Task: estimate the r2SCAN meta-GGA result for IrBaO$_3$ [Cmcm].
Answer: plasma frequency 1.38 eV, rms Fermi velocity 1.74 ×10⁵ m/s, resistivity times mean free path 49.2 ×10⁻¹⁶ Ω m², lowest plasma frequency 0.14 eV, highest plasma frequency 2.05 eV and resistivity times mean free path along best axis 22.0 ×10⁻¹⁶ Ω m²

Task: estimate the r2SCAN meta-GGA result for CoCaC [P2$_1$/c].
Answer: plasma frequency 1.49 eV, rms Fermi velocity 3.04 ×10⁵ m/s, resistivity times mean free path 72.7 ×10⁻¹⁶ Ω m², lowest plasma frequency 0.52 eV, highest plasma frequency 1.80 eV and resistivity times mean free path along best axis 50.3 ×10⁻¹⁶ Ω m²